{"compound": "Y₂FeC₂", "space_group": "C2/m", "method": "r²SCAN", "magnetic moment [μB per atom]": 0.00}
{"compound": "Im3̄m lithium(100)/P3̄m1 zirconium ditelluride (0001) junction", "method": "r2SCAN+rVV10", "work of separation [J/m²]": 1.28, "shortest distance across [Å]": 2.57, "contact potential [eV]": -1.96}
{"compound": "Ca2Pd3O8", "space_group": "R-3m", "method": "HSE06", "calculated band gap [eV]": 2.78}
{"compound": "Fm3̄m platinum(100)/P4mm barium titanate (100) junction", "method": "r2SCAN+rVV10", "shortest distance across [Å]": 2.10, "interface dipole [eV]": 1.18}
{"compound": "film of Fm3̄m barium selenide (100) on P3₂21 silica(101̄1), fit 2", "method": "r2SCAN+rVV10 with HSE06 band edges", "valence offset (film less substrate) [eV]": 2.90, "conduction offset (film less substrate) [eV]": -2.29}
{"compound": "Cd₂Sn₂As₃N", "space_group": "C2", "system": "(100) surface", "method": "r²SCAN", "surface energy [J/m²]": 0.62}
{"compound": "film of cadmium on beryllium telluride (001)", "method": "r²SCAN", "interface energy [J/m²]": 0.243}
{"compound": "BiTeI on MoS2", "method": "r2SCAN+rVV10", "binding energy [meV/Å²]": 13.4, "spacing [Å]": 3.55, "interface dipole [eV]": -0.0659}
{"compound": "Mn₅Ge₃", "space_group": "P6₃/mcm", "system": "(0001) surface", "method": "r²SCAN", "surface energy [J/m²]": 1.11}
{"compound": "silver(111)/zirconia(210) (polar orthorhombic hafnia structure)", "method": "r2SCAN+rVV10", "remark": "this method failed a lab check: a work of adhesion's change between two substrates", "work of separation [J/m²]": 0.830, "work of adhesion (at most twice the metal's surface energy) [J/m²]": 0.833, "contact angle [degrees]": 109, "experimental value": "Ag on ZrO2: work of adhesion 0.43 J/m² (liquid metal)"}
{"compound": "Pm-3m CsCl(110) on F-43m InP(110)", "method": "r2SCAN+rVV10", "work of separation [J/m²]": 0.369, "shortest distance across [Å]": 3.08, "interface dipole [eV]": -1.99}
{"compound": "Im3̄m tantalum(110)/F4̄3m aluminum antimonide (110) junction", "method": "r2SCAN+rVV10", "remark": "this method failed a lab check: work of separation", "work of separation [J/m²]": 2.50}
{"compound": "I4/mmm HfH2(101) on I-42d ZnGeP2(100)", "method": "r2SCAN+rVV10 with HSE06 band edges", "remark": "this method failed a lab check: a barrier's change between two metals on one substrate", "electron barrier [eV]": 1.20, "hole barrier [eV]": 0.669}
{"compound": "antimony(0001)/bismuth oxychloride (001) (matlockite type)", "method": "r2SCAN+rVV10", "spacing [Å]": 3.07}
{"compound": "Fm3̄m rubidium hexachlorotellurate (110)/P4mm barium titanate (110) junction", "method": "r2SCAN+rVV10", "work of separation [J/m²]": 0.791, "shortest distance across [Å]": 1.89, "interface dipole [eV]": 0.179}
{"compound": "P4₂/mnm iridium oxide (101)/R3̄c lanthanum aluminate (101̄1) junction, fit 3", "method": "r2SCAN+rVV10", "shortest distance across [Å]": 2.02, "interface dipole [eV]": 2.15}